According to r2SCAN-D4/SMD//B3LYP-D4, the aqueous cleavage of the Si-O bond of Si(OH)3-OH by HF with acetic acid (3 additional explicit water molecules, 1 M preassociated etchant, associative pathway) (remark: this method missed its lab check) has a relative free energy of the product complex (PC) at 25 °C, with the sum of the isolated reactants set to zero of -9.5 kJ/mol.
According to r2SCAN-D4/SMD//B3LYP-D4, the scission of the Si-N bond of Si(NHSiH3)(OH)2-NHSiH3 (a Si3N4 model cluster) by OH⁻ in aqueous solution (plus 3 explicit H2O, etchant conc. 1 M, proceeding associatively) (remark: this method missed its lab check) has a relative free energy of the product complex (PC) at 25 °C, with the sum of the isolated reactants set to zero of -41.4 kJ/mol.
According to r2SCAN-D4/SMD//B3LYP-D4, the aqueous cleavage of the Si-N bond of Si(NH2)3-NHBH2 (a cluster model of SiBN) by water (3 further explicit waters, in pure water, associative path) (remark: this method missed its lab check) has a relative free energy of the product complex (PC) at 25 °C, with the sum of the isolated reactants set to zero of -76.9 kJ/mol.
According to PBE0-D3(BJ)/SMD//B3LYP-D4, the aqueous cleavage of the Si-O bond of SiF3-OSO2OH (a cluster model of SiO2 in sulfuric acid) by H3PO4 (plus 3 explicit H2O, etchant conc. 1 M, proceeding associatively) (remark: this method missed its lab check) has a relative free energy of the product complex (PC) at 25 °C, with the sum of the isolated reactants set to zero of -53.1 kJ/mol.
At the ωB97M-V/C-PCM//B3LYP-D4 level, the reaction Si(OH)3-OSi(OH)3 + CH3COOH (aq, Si-O cleavage, SiO2 cluster model) (plus 3 explicit H2O, etchant conc. 1 M, proceeding associatively) (remark: this method missed its lab check) shows a relative free energy of the product complex (PC) at 25 °C, with the sum of the isolated reactants set to zero of 45.2 kJ/mol.
At the ωB97M-V/SMD//B3LYP-D4 level, the aqueous cleavage of the Si-O bond of Si(OH)2(O⁻)-OSiH3 (a cluster model of SiO2 in an alkali) by water (helped by H3PO4) (plus 3 explicit H2O, etchant conc. 1 M, proceeding associatively) (remark: this method missed its lab check) shows a relative free energy of the product complex (PC) at 25 °C, with the sum of the isolated reactants set to zero of -39.9 kJ/mol.
At the PBE0-D3(BJ)/SMD//B3LYP-D4 level, the aqueous cleavage of the Hf-O bond of HfF3-OSi(OH)3 (a cluster model of a silicate of Hf) by HF2⁻ (3 further explicit waters, etchant at 1 mol/L, a path on which the metal first binds the new group) (remark: this method missed its lab check; includes the metal's uptake of water; the metal may hold too few waters; forms with a further bridge, which can be much lower, were left out) shows a relative free energy of the product complex (PC) at 25 °C, with the sum of the isolated reactants set to zero of -126.1 kJ/mol.
According to ωB97M-V/C-PCM//B3LYP-D4, Si–Si bond rupture in aqueous medium with OH⁻ as the etching species (silicon represented by the cluster SiH(SiH3)2–SiH3) (plus 3 explicit H2O, etchant conc. 1 M, proceeding associatively) (remark: this method missed its lab check) has a relative free energy of the product complex (PC) at 25 °C, with the sum of the isolated reactants set to zero of -59.5 kJ/mol.
According to ωB97M-V/SMD//B3LYP-D4, the silicon nitride wet-etch step in which water, aided by NH3, cleaves the Si-N bond of the model cluster Si(OH)3-NHSiH3 in aqueous solution (plus 3 explicit H2O, etchant conc. 1 M, proceeding associatively) (remark: this method missed its lab check) has a relative free energy of the product complex (PC) at 25 °C, with the sum of the isolated reactants set to zero of -11.9 kJ/mol.
According to ωB97M-V/C-PCM//B3LYP-D4, F⁻-promoted aqueous Si-Si hydrolysis in Si(SiH3)(OH)2-SiH3 (Si cluster model) (plus 3 explicit H2O, etchant conc. 1 M, proceeding associatively) (remark: this method missed its lab check) has a relative free energy of the product complex (PC) at 25 °C, with the sum of the isolated reactants set to zero of -109.1 kJ/mol.
According to DLPNO-CCSD(T)/CBS//B3LYP-D4 plus ωB97M-V/SMD solvation, Si–N bond cleavage by F⁻ in the silicon nitride cluster model Si(NH2)2(OH)-NH2 in aqueous solution (plus 3 explicit H2O, etchant conc. 1 M, proceeding associatively) (remark: this method missed its lab check) has a relative free energy of the product complex (PC) at 25 °C, with the sum of the isolated reactants set to zero of -4.7 kJ/mol.
According to ωB97M-V/SMD//B3LYP-D4, the aqueous reaction between the OH⁻ anion and Si(SiH3)(OH)2-H (a cluster analogue of silicon) that breaks the Si–H bond (plus 3 explicit H2O, etchant conc. 1 M, proceeding associatively) (remark: this method missed its lab check) has a relative free energy of the product complex (PC) at 25 °C, with the sum of the isolated reactants set to zero of -100.9 kJ/mol.